Calculated properties

Task: estimate the HSE06 on r2SCAN+rVV10 geometries result for wurtzite AlN containing 8.33 at.% boron relative to total cations ((0001) film, -3% biaxial strain, one Al₄₄B₄N₄₈ SQS, lowest-barrier unconstrained switching path found, 48 f.u.) (remark: not checked against measurements).
Answer: switching barrier 91.2 meV per formula unit

Task: estimate the r2SCAN+rVV10 result for polar orthorhombic (Pca21) ZrO2 with Si on 6.25% of the cation sites ((111) film at -1% biaxial strain, one quasi-random Zr30Si2O64 cell, uniform polarization reversal with the polar and spacer layers swapping roles) (remark: not checked against measurements; the path passes a structure below both polar states).
Answer: switching barrier 10.1 meV per formula unit

Task: estimate the PBEsol result for polar orthorhombic (Pca21) Hf₀.₅Zr₀.₅O₂ with Ce on 6.25% of the cation sites ((111) film with ε_xx = ε_yy = 0% in the film plane, one Hf₁₅Zr₁₅Ce₂O₆₄ SQS supercell, homogeneous reversal via space group Pbcm, O atoms traversing the cation planes) (remark: not checked against measurements).
Answer: switching barrier 152.8 meV per formula unit, energy of the reversed state relative to the start, with the dopants left in place 0.0 meV per formula unit and spontaneous polarization (half the charge switched along c) 68.6 μC/cm²

Q: What does LDA give for wurtzite Al₀.₇₅Sc₀.₂₅N containing 16.7 at.% indium relative to total cations (zero external stress, single Al₂₈Sc₁₂In₈N₄₈ SQS cell, concerted ferroelectric switching via layered hexagonal geometry) (remark: not checked against measurements)?
A: The switching barrier is 138.9 meV per formula unit, the energy of the reversed state relative to the start, with the dopants left in place is 2.7 meV per formula unit and the spontaneous polarization (half the charge switched along c) is 117.3 μC/cm².

Task: estimate the HSE06 on r2SCAN+rVV10 geometries result for polar orthorhombic (Pca21) Hf0.5Zr0.5O2 with La on 6.25% of the cation sites and F on 3.12% of the anion sites (stress-free, one quasi-random Hf15Zr15La2O62F2 cell, uniform polarization reversal through the tetragonal structure) (remark: not checked against measurements).
Answer: switching barrier 48.8 meV per formula unit

Q: What does HSE06 on r2SCAN+rVV10 geometries give for Hf₀.₅Zr₀.₅O₂:(Ta,N) in the polar Pca2₁ phase, 6.25% cation-site Ta and 3.12% anion-site N (stress-free, one SQS (Hf₁₅Zr₁₅Ta₂O₆₂N₂), homogeneous switching, polar layers become spacers and spacers become polar) (remark: not checked against measurements; may be too low, as this method's own top may lie elsewhere; another path to the same state is lower)?
A: The switching barrier is 48.1 meV per formula unit.

Q: What does HSE06 on r2SCAN+rVV10 geometries give for wurtzite AlN containing 4.17 at.% boron relative to total cations ((0001) film, -3% biaxial strain, one Al₄₆B₂N₄₈ SQS, lowest-barrier unconstrained switching path found, 48 f.u.) (remark: not checked against measurements)?
A: The switching barrier is 94.4 meV per formula unit.

Task: estimate the RPA@r2SCAN on r2SCAN+rVV10 geometries result for the polar o-phase of ZrO₂ (Pca2₁) (stress-free, uniform polarization reversal with oxygen crossing the cation planes, through Pbcm) (remark: not checked against measurements).
Answer: switching barrier 144.0 meV per formula unit

Task: estimate the HSE06 on r2SCAN+rVV10 geometries result for polar orthorhombic (Pca21) ZrO2 with Y on 6.25% of the cation sites and compensating vacancies on 1.56% of the O sites (stress-free, one quasi-random Zr30Y2O63 cell, uniform polarization reversal with the polar and spacer layers swapping roles) (remark: not checked against measurements).
Answer: switching barrier 31.9 meV per formula unit

Task: estimate the LDA result for polar orthorhombic (space group No. 29) ZrO₂ co-substituted with Gd (12.5% of cation sites) and Si (6.25% of cation sites) plus compensating O-site vacancies (3.12% of O sites) (stress-free, single Zr₂₆Gd₄Si₂O₆₂ special quasirandom structure, lowest-barrier path found without constraints for polarization reversal in 32 formula units) (remark: not checked against measurements; the polar phase is strongly distorted; may be too low).
Answer: switching barrier 73.2 meV per formula unit

Q: What does HSE06 on r2SCAN+rVV10 geometries give for wurtzite AlN with Sc on 27.1% of the cation sites ((0001) film at 0% biaxial strain, one quasi-random Al35Sc13N48 cell, uniform polarization reversal through the layered hexagonal structure) (remark: not checked against measurements)?
A: The switching barrier is 271.6 meV per formula unit.

Task: estimate the HSE06 on r2SCAN+rVV10 geometries result for polar orthorhombic (space group No. 29) Hf₀.₅Zr₀.₅O₂ co-substituted with La (3.12% of cation sites) and Y (3.12% of cation sites) plus compensating O-site vacancies (1.56% of O sites) (zero external stress, single Hf₁₅Zr₁₅LaYO₆₃ SQS cell, concerted ferroelectric switching by O migration across the cation layers via Pbcm) (remark: not checked against measurements).
Answer: switching barrier 168.6 meV per formula unit